Crystal, Space group, System, Theory, Result, expt.
ZnCu₂SiSe₃S, Cm, -, HSE06, total magnetic moment per atom 0.00 μB/atom, -
TiHfO₄, P2₁/c, -, HSE06, computed bandgap 3.74 eV, "TiHfO4 (orthorhombic, Pbcn): optical gap = 3.42 eV (film, as deposited, indirect allowed transition, XPS Hf:Ti 0.48:0.52, optical absorption)"
Hf₃GeO₈, I4̄2m, -, "r²SCAN, for one domain at 0 K", magnitude of the longitudinal piezoelectric coefficient d33 along c 0.0 pC/N, -
SnCd₃Hg₃TlAs₃Se₁₂, R3, temperature: 200, r²SCAN+rVV10, lattice thermal conductivity κL in the c direction at 200 K from the phonon BTE with the r2SCAN functional 0.39 W/mK, -
V₂TaO₆N, Pa3̄, -, r2SCAN, V/N 16.7 Å³ per atom, -
Mg3Cd5Se16, R-3, -, HSE06, computed bandgap 1.86 eV, -
ZrHfSr₂N₄, R3̄m, "temperature: 300, bands: hse06, carriers: electrons, doping: 19", "AMSET without the carriers' screening of phonons (r²SCAN's bands fitted to HSE06's, with spin-orbit coupling)", μn at 300 K from AMSET 258 cm2/V·s; AMSET electron mobility along the second-best axis at 300 K 255 cm2/V·s; polar optical phonon (POP) fraction of intrinsic electron scattering at 300 K 96 %; polar optical phonon scattering rate of electrons in the pure crystal at 300 K 21.8 per ps; AMSET-calculated mobility at 300 K for an electron concentration of 10¹⁹ cm⁻³ 198 cm2/V·s; n-type electrical conductivity from AMSET at a carrier density of 10¹⁹ cm⁻³ and T = 300 K 317 S/cm, -
TiZr₂N₄, Pnma, -, HSE06, computed bandgap 1.89 eV, -
Cd₅MgCa₂BaAsP₅, Cm, -, HSE06, computed bandgap 1.56 eV, -
Mn2CrO6, P42/mnm, -, r²SCAN+U, V/N 9.3 Å³ per atom, -
PbPt₂Sc, P6₃/mmc, -, r2SCAN, rigidity modulus 28 GPa; Young's modulus 78 GPa, -
ReTeSe, F4̄3m, -, r²SCAN+rVV10, mass density 9.74 g/cc; energy above the convex hull of competing phases 14 meV per atom; cohesive energy 4.71 eV/atom, -
OsCuCa₂O₆, P1̄, -, r²SCAN+U, K0 135 GPa, -
Ti₃MgN₄, Pm3̄m, -, PBEsol, K0 270 GPa, -
Se8S, C2, (110) surface, r²SCAN+rVV10, γ_surf 0.18 J m⁻², -
V₄RhCr₃Ca₈O₂₄, P1̄, -, r²SCAN+U, V/N 10.7 Å³ per atom, -